Computed values

compound	space group	case	functional	remark	result
ordered Hf0.25Zr0.75O2	P-4m2	uniaxial [001] strain of -3%	GW (G0W0 from PBE)	-	calculated band gap 5.3 eV
TiVSi4	Amm2	-1.2% biaxial strain in the (010) plane	vdW-DF-cx	doubtful: the k-mesh, or the interpolation on it, may be too coarse	DOS within ~0.2 eV of EF 0.505 states/eV per atom
Ge2Si5C5	Cm	[010], [100] shear strain component = +1.12%	r2SCAN+D3(BJ)	-	DOS within ~0.4 eV of EF 0.119 states/eV per atom; E(ε) − E(0) 0.037 meV per atom; stress in shear 0.071 GPa
Al2NP	P3m1	at 5 gigapascals	PBE+D3	-	minimum optical phonon frequency ω_min at the Γ point (imaginary modes negative) 144.9 cm^-1
SnZrPb2O6	Amm2	under biaxial strain of -2% in the (001) plane	PBEsol	-	harmonic mean of the directional hole effective masses 0.592 m0; mean in-plane stress (negative in compression) -4.399 GPa
rock-salt SiC	Fm-3m	-	PBE	-	DOS within ~0.2 eV of EF 0.126 states/eV per atom
AgCs4F5	C2/m	-	PBE	-	V/N 30 Å³/atom
MoTaCN	P3m1	[0001], [1-100] shear strain component = +1.2%	PBE	-	calculated band gap 0.0 eV
Al3Cu3Ag2	P-6m2	-	PBE	-	DOS within ~0.2 eV of EF 0.259 states/eV per atom
Cu2CdO3	I-4m2	-	PBEsol	-	total magnetic moment per atom 0.3 μB/atom
Sr3ZrHf2O9	P4/mmm	-1.5% biaxial strain in the (001) plane	PBEsol	-	V/N 14 Å³/atom
TaNbN2	Pmm2	-	PBEsol	-	DOS within ~0.4 eV of EF 0.092 states/eV per atom
VNbS5	Pmn2_1	-	PBE	-	harmonic mean of the directional hole effective masses 1.184 m0
NiAgCu4Al2	R3m	+0.8% uniaxial strain along [11-20]	PBEsol	-	DOS within ~0.2 eV of EF 0.307 states/eV per atom; E(ε) − E(0) 0.080 meV per atom; uniaxial stress (tension positive) 0.444 GPa
Al2CdMgSc2O8	Pm	-	PBE	doubtful	harmonic mean of the directional hole effective masses 1.669 m0
PbSn2SSe2	P-3m1	-2.4% biaxial strain in the (11-20) plane	PBEsol	-	V/N 25 Å³/atom
TiHfSr2O6	Amm2	under biaxial strain of +1.5% in the (001) plane	PBEsol	-	E(ε) − E(0) 5.649 meV per atom; mean in-plane stress (negative in compression) 4.551 GPa
Ti2HfBa3O9	Amm2	-	r²SCAN	-	V/N 14 Å³/atom
Pt4YLaSi4	Cmmm	-	r²SCAN	-	longest Pt bond length in the first coordination shell 2.740 Å
SbGaAlP3	P3m1	-	PBEsol	-	DOS within ~0.2 eV of EF 0.311 states/eV per atom
HfFe2Si2	Pbcm	under biaxial strain of -3% in the (100) plane	MACE-MPA-0 (machine-learned potential)	-	V/N 12 Å³/atom
Hg3Al2S6	R3	-	r²SCAN	-	ρ 5.215 g/cm^3; mean nearest-neighbour (NN) spacing 2.340 Å; unit cell dimension a 6.992 Å; lattice constant c 19.14 Å; ⟨d⟩ from the Hg site to its 4 NNs 2.561 Å
ScGaN2	P4/mmm	-	r²SCAN	-	V/N 11 Å³/atom
ZnFeO2	P-6m2	same cell size and shape as MnZnO2	r²SCAN	-	calculated band gap 0.0 eV
Y2MgC2	P-6m2	same cell size and shape as MgSc2C2	r²SCAN	-	mean nearest-neighbour (NN) spacing 2.196 Å; ⟨d⟩ from the Y site to its 5 NNs 2.398 Å
ordered NiGe0.125Si0.875	Cm	under biaxial strain of -0.8% in the (001) plane	r²SCAN	-	longest Ge bond length in the first coordination shell 2.693 Å; strain along the (001) plane normal 0.696 %
ordered Hg0.5Cd0.5Se	P3m1	at 3 gigapascals	PBE	-	minimum optical phonon frequency ω_min at the Γ point (imaginary modes negative) 20.67 cm^-1
bcc titanium	-	-	MACE-MPA-0 (machine-learned potential)	-	elastic modulus C11 71.18 GPa; elastic modulus C12 94.94 GPa; elastic modulus C44 31.87 GPa
Sb2Se2Te	-	ultrathin sheet	HSE06@PBE	doubtful	electron affinity 4.6 eV
InS (indium(II) sulfide)	-	ultrathin sheet, +1.5% in-plane uniaxial strain perpendicular to the shortest lattice vector, other dimensions fixed	PBE	-	calculated band gap 1.5 eV
ZnNaCO3F	P-6m2	at 6 gigapascals	r²SCAN	-	unit cell dimension a 4.776 Å; lattice constant c 3.734 Å; ρ 3.768 g/cm^3; mean nearest-neighbour (NN) spacing 1.604 Å; shortest O–neighbor distance in the first coordination shell 1.279 Å; longest O bond length in the first coordination shell 1.279 Å
Al2GaInO6	R3	(0001) in-plane biaxial strain of +2%, no out-of-plane cell relaxation	PBE	-	E(ε) − E(0) 11.80 meV per atom; mean in-plane stress (negative in compression) 9.377 GPa